Computed values

SrGa2O4 (P21/c), at 300 K
functional: r2SCAN meta-GGA
intragrain lattice thermal conductivity along a for a grain size of 100 nm: 1.2 W/(m K)
intragrain lattice thermal conductivity along b for a grain size of 100 nm: 1.3 W/(m K)
intragrain lattice thermal conductivity along c for a grain size of 100 nm: 1.3 W/(m K)

dolomite-type BaSn(BO$_3$)$_2$, calculated at 600 K
functional: r2SCAN meta-GGA
intragrain lattice thermal conductivity along a for a grain size of 100 nm: 2.2 W/(m K)
intragrain lattice thermal conductivity along b for a grain size of 100 nm: 2.2 W/(m K)
intragrain lattice thermal conductivity along c for a grain size of 100 nm: 1.0 W/(m K)

Al$_2$BiSb (I$\bar{4}$2d), calculated at 600 K
functional: r2SCAN+rVV10
intragrain lattice thermal conductivity along a for a grain size of 100 nm: 3.8 W/(m K)
intragrain lattice thermal conductivity along b for a grain size of 100 nm: 3.8 W/(m K)
intragrain lattice thermal conductivity along c for a grain size of 100 nm: 3.3 W/(m K)

LaZnAsO (R$\bar{3}$m), calculated at 600 K
functional: r2SCAN meta-GGA
intragrain lattice thermal conductivity along a for a grain size of 100 nm: 2.8 W/(m K)
intragrain lattice thermal conductivity along b for a grain size of 100 nm: 2.8 W/(m K)
intragrain lattice thermal conductivity along c for a grain size of 100 nm: 1.4 W/(m K)

NaHoSe$_2$ (R$\bar{3}$m), calculated at 300 K
functional: r2SCAN+rVV10
intragrain lattice thermal conductivity along a for a grain size of 100 nm: 3.9 W/(m K)
intragrain lattice thermal conductivity along b for a grain size of 100 nm: 3.9 W/(m K)
intragrain lattice thermal conductivity along c for a grain size of 100 nm: 1.2 W/(m K)

Cd$_3$SeS$_2$ (Fdd2), calculated at 300 K
functional: r2SCAN+rVV10
intragrain lattice thermal conductivity along a for a grain size of 100 nm: 2.3 W/(m K)
intragrain lattice thermal conductivity along b for a grain size of 100 nm: 2.0 W/(m K)
intragrain lattice thermal conductivity along c for a grain size of 100 nm: 2.3 W/(m K)

LaFeN$_2$ (P3$_1$21), calculated at 300 K
functional: r2SCAN meta-GGA
intragrain lattice thermal conductivity along a for a grain size of 100 nm: 3.5 W/(m K)
intragrain lattice thermal conductivity along b for a grain size of 100 nm: 3.5 W/(m K)
intragrain lattice thermal conductivity along c for a grain size of 100 nm: 4.8 W/(m K)

Mg$_2$FeNbO$_6$ (R3), calculated at 600 K
functional: r2SCAN+U
intragrain lattice thermal conductivity along a for a grain size of 100 nm: 3.2 W/(m K)
intragrain lattice thermal conductivity along b for a grain size of 100 nm: 3.2 W/(m K)
intragrain lattice thermal conductivity along c for a grain size of 100 nm: 2.9 W/(m K)

NaCrSe2 (R-3m), at 300 K
functional: r2SCAN meta-GGA
intragrain lattice thermal conductivity along a for a grain size of 100 nm: 7.3 W/(m K)
intragrain lattice thermal conductivity along b for a grain size of 100 nm: 7.3 W/(m K)
intragrain lattice thermal conductivity along c for a grain size of 100 nm: 2.5 W/(m K)

PtP$_2$S$_6$ (C2), calculated at 600 K
functional: r2SCAN+rVV10
intragrain lattice thermal conductivity along a for a grain size of 100 nm: 4.3 W/(m K)
intragrain lattice thermal conductivity along b for a grain size of 100 nm: 4.3 W/(m K)
intragrain lattice thermal conductivity along c for a grain size of 100 nm: 1.0 W/(m K)

ZnRu2O6 (P321), at 600 K
functional: r2SCAN meta-GGA
intragrain lattice thermal conductivity along a for a grain size of 100 nm: 3.6 W/(m K)
intragrain lattice thermal conductivity along b for a grain size of 100 nm: 3.6 W/(m K)
intragrain lattice thermal conductivity along c for a grain size of 100 nm: 4.3 W/(m K)

ZnInON (Pmc21), at 600 K
functional: r2SCAN meta-GGA
intragrain lattice thermal conductivity along a for a grain size of 100 nm: 9.0 W/(m K)
intragrain lattice thermal conductivity along b for a grain size of 100 nm: 5.9 W/(m K)
intragrain lattice thermal conductivity along c for a grain size of 100 nm: 6.8 W/(m K)

Zn$_2$AlCr$_3$S$_8$ (R$\bar{3}$m), calculated at 600 K
functional: r2SCAN meta-GGA
intragrain lattice thermal conductivity along a for a grain size of 100 nm: 4.8 W/(m K)
intragrain lattice thermal conductivity along b for a grain size of 100 nm: 4.8 W/(m K)
intragrain lattice thermal conductivity along c for a grain size of 100 nm: 4.3 W/(m K)

La$_2$Zr$_2$O$_5$Se$_2$ (I4/mmm), calculated at 600 K
functional: r2SCAN meta-GGA
intragrain lattice thermal conductivity along a for a grain size of 100 nm: 3.5 W/(m K)
intragrain lattice thermal conductivity along b for a grain size of 100 nm: 3.5 W/(m K)
intragrain lattice thermal conductivity along c for a grain size of 100 nm: 1.1 W/(m K)

chalcopyrite lithium gallium telluride, calculated at 300 K
functional: r2SCAN+rVV10
intragrain lattice thermal conductivity along a for a grain size of 100 nm: 2.8 W/(m K)
intragrain lattice thermal conductivity along b for a grain size of 100 nm: 2.8 W/(m K)
intragrain lattice thermal conductivity along c for a grain size of 100 nm: 3.5 W/(m K)

johannsenite (CaMnSi$_2$O$_6$), calculated at 600 K
functional: r2SCAN+U
intragrain lattice thermal conductivity along a for a grain size of 100 nm: 2.2 W/(m K)
intragrain lattice thermal conductivity along b for a grain size of 100 nm: 2.0 W/(m K)
intragrain lattice thermal conductivity along c for a grain size of 100 nm: 4.3 W/(m K)

ordered BeTe$_{0.5}$Se$_{0.5}$ (P$\bar{4}$m2), calculated at 600 K
functional: r2SCAN meta-GGA
intragrain lattice thermal conductivity along a for a grain size of 100 nm: 13 W/(m K)
intragrain lattice thermal conductivity along b for a grain size of 100 nm: 13 W/(m K)
intragrain lattice thermal conductivity along c for a grain size of 100 nm: 9.8 W/(m K)

inverse spinel magnesium orthostannate (Imma), calculated at 300 K
functional: r2SCAN meta-GGA
intragrain lattice thermal conductivity along a for a grain size of 100 nm: 9.5 W/(m K)
intragrain lattice thermal conductivity along b for a grain size of 100 nm: 14 W/(m K)
intragrain lattice thermal conductivity along c for a grain size of 100 nm: 9.3 W/(m K)

Cu$_2$BeSnTe$_4$ (I$\bar{4}$), calculated at 600 K
functional: r2SCAN+rVV10
intragrain lattice thermal conductivity along a for a grain size of 100 nm: 2.5 W/(m K)
intragrain lattice thermal conductivity along b for a grain size of 100 nm: 2.5 W/(m K)
intragrain lattice thermal conductivity along c for a grain size of 100 nm: 2.0 W/(m K)

PbCrO(BO3) (Pnma), at 600 K
functional: r2SCAN+U
intragrain lattice thermal conductivity along a for a grain size of 100 nm: 1.7 W/(m K)
intragrain lattice thermal conductivity along b for a grain size of 100 nm: 3.4 W/(m K)
intragrain lattice thermal conductivity along c for a grain size of 100 nm: 2.3 W/(m K)

SrAl$_2$C$_2$ (P$\bar{3}$m1), calculated at 300 K
functional: r2SCAN meta-GGA
intragrain lattice thermal conductivity along a for a grain size of 100 nm: 14 W/(m K)
intragrain lattice thermal conductivity along b for a grain size of 100 nm: 14 W/(m K)
intragrain lattice thermal conductivity along c for a grain size of 100 nm: 4.9 W/(m K)

zinc selenate (Cmcm), calculated at 600 K
functional: r2SCAN meta-GGA
intragrain lattice thermal conductivity along a for a grain size of 100 nm: 2.0 W/(m K)
intragrain lattice thermal conductivity along b for a grain size of 100 nm: 1.5 W/(m K)
intragrain lattice thermal conductivity along c for a grain size of 100 nm: 1.4 W/(m K)

Rh(SO$_4$)F (P$\bar{1}$), calculated at 600 K
functional: r2SCAN meta-GGA
intragrain lattice thermal conductivity along a for a grain size of 100 nm: 2.2 W/(m K)
intragrain lattice thermal conductivity along b for a grain size of 100 nm: 2.8 W/(m K)
intragrain lattice thermal conductivity along c for a grain size of 100 nm: 2.3 W/(m K)

neodymium oxyfluoride (Pnma), calculated at 300 K
functional: r2SCAN meta-GGA
intragrain lattice thermal conductivity along a for a grain size of 100 nm: 1.7 W/(m K)
intragrain lattice thermal conductivity along b for a grain size of 100 nm: 2.2 W/(m K)
intragrain lattice thermal conductivity along c for a grain size of 100 nm: 1.9 W/(m K)